Relaxed structures from a DFT study of MgCp2 adsorbed on a free monolayer of WS2

They can include metastable forms and reference structures, such as a clean host or a free molecule. Learned potentials proposed many of the starting structures, and made any amorphous part.

A slab (C10H10MgS32W16), relaxed in r2SCAN+rVV10 with the first atom held:
69
Lattice="12.6823 0 0 -6.3411 10.9832 0 0 0 24" pbc="T T F"
S 1.585 0.915 5
S 4.755 0.915 4.999
S 7.926 0.916 4.997
S 11.096 0.915 4.999
S -0.001 3.662 5
S 3.17 3.661 4.998
S 6.341 3.662 4.999
S 9.512 3.662 5
S -1.586 6.406 4.999
S 1.584 6.407 4.998
S 4.754 6.408 4.998
S 7.926 6.407 5
S -3.171 9.153 5
S -0.002 9.152 4.998
S 3.17 9.152 4.998
S 6.341 9.153 4.999
W 0 1.83 6.561
W 3.17 1.831 6.562
W 6.34 1.83 6.56
W 9.511 1.831 6.561
W -1.587 4.577 6.563
W 1.585 4.577 6.561
W 4.754 4.577 6.56
W 7.927 4.576 6.562
W -3.171 7.322 6.562
W -0.001 7.323 6.561
W 3.169 7.323 6.561
W 6.339 7.323 6.561
W -4.756 10.068 6.562
W -1.586 10.068 6.563
W 1.584 10.067 6.559
W 4.755 10.067 6.561
S 1.585 0.915 8.124
S 4.756 0.916 8.125
S 7.925 0.912 8.119
S 11.097 0.915 8.123
S 0.002 3.66 8.121
S 3.17 3.662 8.123
S 6.338 3.663 8.121
S 9.511 3.66 8.128
S -1.585 6.409 8.123
S 1.584 6.407 8.124
S 4.754 6.407 8.123
S 7.924 6.408 8.122
S -3.171 9.152 8.126
S 0 9.153 8.124
S 3.169 9.153 8.124
S 6.34 9.153 8.124
H 7.238 2.47 10.606
H -1.157 4.574 10.566
H 9.523 1.046 10.736
H -3.427 6.016 10.713
C 7.762 2.185 11.507
C -1.664 4.873 11.471
C -2.861 5.631 11.549
C 8.964 1.435 11.576
Mg 9.393 3.539 12.459
C 7.354 2.482 12.831
C -1.239 4.588 12.793
C 9.297 1.268 12.944
C -3.174 5.814 12.92
H 6.467 3.032 13.113
H -0.352 4.037 13.069
H 10.152 0.731 13.327
H 8.662 6.361 13.31
C 8.302 1.915 13.719
C -2.172 5.17 13.688
H 8.265 1.957 14.798
H -2.12 5.139 14.767

A slab (C10H10MgS32W16), relaxed in r2SCAN+rVV10 with the first atom held:
69
Lattice="12.6823 0 0 -6.3411 10.9832 0 0 0 24" pbc="T T F"
S 1.585 0.915 5
S 4.756 0.915 4.997
S 7.927 0.916 4.997
S 11.096 0.914 4.998
S 0 3.66 4.998
S 3.171 3.66 5
S 6.341 3.66 5.001
S 9.511 3.66 5
S -1.587 6.404 4.997
S 1.587 6.404 4.997
S 4.757 6.405 5.001
S 7.926 6.405 5
S -3.172 9.151 4.997
S 0.001 9.151 4.993
S 3.173 9.15 4.997
S 6.341 9.151 5
W -0.002 1.83 6.56
W 3.171 1.829 6.561
W 6.341 1.829 6.561
W 9.512 1.829 6.562
W -1.585 4.574 6.561
W 1.585 4.575 6.562
W 4.756 4.575 6.564
W 7.927 4.575 6.563
W -3.17 7.321 6.56
W 0.001 7.319 6.556
W 3.171 7.321 6.561
W 6.341 7.32 6.563
W -4.755 10.066 6.56
W -1.585 10.066 6.557
W 1.587 10.067 6.556
W 4.756 10.067 6.561
S 1.583 0.916 8.117
S 4.756 0.911 8.124
S 7.926 0.912 8.123
S 11.098 0.914 8.125
S 0 3.659 8.124
S 3.17 3.659 8.126
S 6.341 3.658 8.126
S 9.513 3.659 8.125
S -1.584 6.406 8.121
S 1.584 6.407 8.123
S 4.755 6.406 8.125
S 7.928 6.406 8.125
S -3.168 9.152 8.123
S 0.003 9.15 8.111
S 3.169 9.152 8.123
S 6.341 9.152 8.124
H -1.225 8.184 10.593
H -4.778 10.238 10.581
H 2.918 1.585 10.705
H 0.113 10.526 10.704
C 2.606 0.981 11.546
C -0.959 8.728 11.489
C -0.255 9.959 11.547
C -4.447 10.738 11.48
Mg -2.373 10.308 12.436
C -1.234 8.318 12.818
C -4.67 10.289 12.807
C 2.821 1.289 12.913
C -0.097 10.308 12.912
H -1.748 7.413 13.108
H -5.196 9.39 13.091
H 6.749 0.203 13.287
H 3.325 2.165 13.294
C 2.243 0.255 13.692
C -0.701 9.294 13.697
H 2.231 0.204 14.771
H -0.74 9.264 14.776

A slab (C10H10MgS32W16), relaxed in r2SCAN+rVV10 with the first atom held:
69
Lattice="12.6823 0 0 -6.3411 10.9832 0 0 0 24" pbc="T T F"
S 1.585 0.915 5
S 4.756 0.915 5.007
S 7.924 0.916 5.009
S 11.092 0.915 5.004
S -0.002 3.664 5.003
S 3.17 3.664 5.006
S 6.34 3.662 5.01
S 9.508 3.663 5.008
S -1.587 6.409 5.008
S 1.583 6.409 5.008
S 4.755 6.408 5.009
S 7.925 6.408 5.01
S -3.171 9.152 5.007
S -0.002 9.153 5.009
S 3.168 9.153 5.008
S 6.339 9.152 5.006
W -0.002 1.831 6.561
W 3.169 1.832 6.565
W 6.339 1.832 6.572
W 9.51 1.832 6.569
W -1.587 4.578 6.568
W 1.584 4.578 6.567
W 4.754 4.577 6.571
W 7.925 4.578 6.572
W -3.172 7.323 6.572
W -0.002 7.323 6.572
W 3.169 7.323 6.57
W 6.34 7.323 6.571
W -4.757 10.068 6.566
W -1.588 10.068 6.571
W 1.583 10.069 6.572
W 4.754 10.068 6.569
S 1.583 0.918 8.121
S 4.752 0.917 8.132
S 7.925 0.916 8.133
S 11.097 0.917 8.129
S -0.002 3.657 8.123
S 3.168 3.66 8.131
S 6.339 3.662 8.134
S 9.512 3.662 8.133
S -1.586 6.406 8.135
S 1.584 6.408 8.132
S 4.754 6.408 8.134
S 7.925 6.408 8.135
S -3.174 9.155 8.134
S -0.002 9.153 8.134
S 3.17 9.154 8.133
S 6.341 9.155 8.132
H 0.13 0.194 10.6
H 1.438 4.632 10.552
H 2.74 0.797 10.896
H -1.176 4.052 10.863
C 0.648 0.345 11.536
C 0.92 4.506 11.492
C 2.022 0.663 11.692
C -0.456 4.199 11.656
Mg 0.78 2.438 12.535
C 0.072 0.243 12.828
C 1.498 4.635 12.78
H 11.724 0 13.045
C -0.726 4.138 13.047
H 2.529 4.877 12.991
C 2.294 0.756 13.081
H 3.254 0.973 13.526
H -1.687 3.936 13.497
C 0.48 4.407 13.741
C 1.089 0.497 13.782
H 0.6 4.444 14.814
H 0.97 0.483 14.856

A slab (C10H10MgS32W16), relaxed in r2SCAN+rVV10 with the first atom held:
69
Lattice="12.6823 0 0 -6.3411 10.9832 0 0 0 24" pbc="T T F"
S 1.585 0.915 5
S 4.757 0.915 5.003
S 7.926 0.914 5.002
S 11.097 0.915 5
S 0.001 3.662 5.002
S 3.171 3.661 5.002
S 6.342 3.66 5.002
S 9.513 3.661 5.001
S -1.583 6.407 5.002
S 1.586 6.406 5.002
S 4.757 6.406 5.002
S 7.927 6.407 5.002
S -3.169 9.153 5.002
S 0.001 9.153 5.004
S 3.171 9.152 5.002
S 6.342 9.151 5.002
W 0.001 1.831 6.562
W 3.171 1.83 6.564
W 6.342 1.83 6.566
W 9.512 1.831 6.563
W -1.585 4.576 6.564
W 1.586 4.575 6.565
W 4.757 4.575 6.564
W 7.927 4.575 6.563
W -3.169 7.322 6.563
W 0.001 7.322 6.565
W 3.171 7.322 6.564
W 6.342 7.322 6.566
W -4.755 10.068 6.563
W -1.585 10.068 6.566
W 1.586 10.068 6.566
W 4.756 10.068 6.563
S 1.586 0.915 8.125
S 4.756 0.915 8.128
S 7.929 0.915 8.128
S 11.097 0.917 8.122
S 0 3.66 8.127
S 3.172 3.66 8.127
S 6.342 3.661 8.128
S 9.512 3.66 8.127
S -1.585 6.406 8.127
S 1.587 6.406 8.128
S 4.754 6.405 8.125
S 7.932 6.404 8.123
S -3.171 9.152 8.127
S 0.001 9.152 8.128
S 3.172 9.151 8.128
S 6.341 9.155 8.127
H 6.45 7.171 10.369
H 0.03 0.329 10.682
H 3.728 10.793 10.761
H 3.987 6.71 11.348
C 6.174 7.151 11.412
C 12.117 0.183 11.572
C 4.384 10.892 11.613
C 4.876 6.909 11.929
H 8.117 7.538 12.438
C 7.056 7.346 12.505
Mg 5.492 9.067 12.531
C -0.092 0.251 12.907
C 3.998 10.792 12.974
H 0.924 0.457 13.21
C 4.957 6.954 13.345
H 2.999 10.603 13.338
C 6.303 7.224 13.7
C 11.491 0.021 13.773
H 4.14 6.798 14.035
H 6.691 7.309 14.704
H 11.524 0.02 14.853
